- Ba4UPu3O12 (space group P-1): r2SCAN+U distance between the nearest uranium and oxygen atoms 2.13 Å, distance between the nearest plutonium and oxygen atoms 2.17 Å, distance between the nearest barium and oxygen atoms 2.77 Å
- Rb3Ca2F7 (space group I4/mmm): r2SCAN meta-GGA distance between the nearest calcium and fluorine atoms 2.22 Å, distance between the nearest rubidium and fluorine atoms 2.72 Å
- Y2B5 (space group P21/c): r2SCAN meta-GGA closest B–B contact distance 1.66 Å, distance between the nearest yttrium and boron atoms 2.60 Å
- Sr3Ca4Ag (space group P4/mmm): r2SCAN meta-GGA distance between the nearest calcium and silver atoms 3.26 Å, closest Ca–Ca contact distance 3.44 Å, closest Sr–Sr contact distance 3.92 Å
- BaAgAl6 (space group P4/mmm): r2SCAN meta-GGA closest Al–Al contact distance 2.65 Å, distance between the nearest silver and aluminum atoms 2.66 Å, distance between the nearest barium and aluminum atoms 3.47 Å
- RaAuAmSe3 (space group Cmcm): r2SCAN+rVV10 distance between the nearest gold and selenium atoms 2.60 Å, distance between the nearest americium and selenium atoms 2.90 Å, distance between the nearest radium and selenium atoms 3.33 Å
- C14H12N4O5 (space group P-1): r2SCAN+rVV10 distance between the nearest hydrogen and nitrogen atoms 1.02 Å, distance between the nearest carbon and hydrogen atoms 1.08 Å, distance between the nearest oxygen and nitrogen atoms 1.23 Å, distance between the nearest carbon and nitrogen atoms 1.29 Å, distance between the nearest carbon and oxygen atoms 1.35 Å, closest C–C contact distance 1.37 Å
- SrPt2Al2 (space group P4/nmm): r2SCAN meta-GGA distance between the nearest platinum and aluminum atoms 2.52 Å, distance between the nearest strontium and platinum atoms 3.31 Å
- Cs2AuBr4 (space group P4/mmm): r2SCAN+rVV10 distance between the nearest gold and bromine atoms 2.58 Å, distance between the nearest cesium and bromine atoms 3.64 Å
- ZnAl5S8 (space group F-43m): r2SCAN meta-GGA distance between the nearest aluminum and sulfur atoms 2.30 Å, distance between the nearest zinc and sulfur atoms 2.32 Å
- TaMnB (space group P-62m): r2SCAN meta-GGA distance between the nearest manganese and boron atoms 2.14 Å, distance between the nearest tantalum and boron atoms 2.40 Å
- YRhZn (space group P-62m): r2SCAN meta-GGA distance between the nearest rhodium and zinc atoms 2.60 Å, distance between the nearest yttrium and rhodium atoms 2.89 Å
- ScRhGa2 (space group Cmcm): r2SCAN meta-GGA distance between the nearest rhodium and gallium atoms 2.53 Å, distance between the nearest scandium and rhodium atoms 2.72 Å
- Hf5Zn (space group P4/mmm): r2SCAN meta-GGA distance between the nearest hafnium and zinc atoms 2.88 Å, closest Hf–Hf contact distance 3.11 Å
- VNi12Ga3 (space group P4/mmm): r2SCAN meta-GGA closest Ni–Ni contact distance 2.46 Å, distance between the nearest vanadium and nickel atoms 2.46 Å, distance between the nearest nickel and gallium atoms 2.49 Å
- Ba2AuSn (space group P4/mmm): r2SCAN meta-GGA distance between the nearest barium and gold atoms 3.50 Å, distance between the nearest barium and tin atoms 3.64 Å